[r²SCAN] Y₃Si₅/InGaAs₂(001) contact: specific interface energy γi = 0.00390 J/m2
[r²SCAN] Be on Si(110): specific interface energy γi = 1.62 J/m2
[r²SCAN] YSi on Si(111): specific interface energy γi = 0.845 J/m2
[r²SCAN] Ir on GaP(110): specific interface energy γi = 0.625 J/m2